| Crystal | Functional | Remark | Cahill-Watson-Pohl minimum thermal conductivity at T = 300 K [W/mK] | High-T Cahill-Watson-Pohl minimum thermal conductivity [W/mK] | Longitudinal sound velocity [km/s] | Transverse speed of sound [km/s] |
|---|---|---|---|---|---|---|
| melt-quenched amorphous Ge₅₀Te₂₅Se₂₅ (at.%) | r2SCAN+rVV10 | a learned potential made the glass; its conductivities tend to be high | 0.34 | 0.34 | 2.70 | 1.50 |
| melt-quenched amorphous Si₅₇N₁₇H₂₆ (at.%, 2.243 g/cc) | r2SCAN+rVV10 | a learned potential made the glass | 1.2 | 1.5 | 7.32 | 4.11 |
| melt-quenched amorphous 44.6SiO₂·20.5Y₂O₃·34.9HfO₂ | r2SCAN+rVV10 | a learned potential made the glass | 0.89 | 0.99 | 4.85 | 2.58 |
| melt-quenched amorphous Ge₁₄Te₄₆Se₄₀ | r2SCAN+rVV10 | a learned potential made the glass; its conductivities tend to be high | 0.23 | 0.24 | 2.12 | 1.13 |
| melt-quenched amorphous Al₀.₈₅Sc₀.₁₅O₁.₂₂₅N₀.₁₈₃ | r2SCAN+rVV10 | a learned potential made the glass | 1.4 | 1.8 | 7.79 | 4.26 |
| amorphous Ge26Se50Te24 | r2SCAN+rVV10 | a learned potential made the glass; its conductivities tend to be high | 0.25 | 0.26 | 2.22 | 1.22 |
| amorphous Ta43Al23Zr18Hf16 oxide | r2SCAN+rVV10 | a learned potential made the glass | 0.91 | 1.0 | 4.71 | 2.57 |
| melt-quenched amorphous Si₇₄H₂₆ (at.%, 2.096 g/cc) | r2SCAN+rVV10 | a learned potential made the glass | 1.1 | 1.3 | 6.86 | 3.95 |
| melt-quenched amorphous B₅₁N₄₁H₈ (at.%, 2.849 g/cc) | r2SCAN+rVV10 | a learned potential made the glass | 1.9 | 4.7 | 13.5 | 8.19 |
| amorphous Si52Mg37Al11 oxide | r2SCAN+rVV10 | a learned potential made the glass | 1.2 | 1.4 | 6.49 | 3.71 |
| melt-quenched amorphous La₀.₅₆Al₀.₄₄O₀.₉₁₃N₀.₃₉₁ | r2SCAN+rVV10 | a learned potential made the glass | 0.86 | 0.95 | 5.13 | 2.63 |
| melt-quenched amorphous Ge₂₃Sb₁₁Se₄₂S₂₄ | r2SCAN+rVV10 | a learned potential made the glass; its conductivities tend to be high | 0.28 | 0.29 | 2.34 | 1.31 |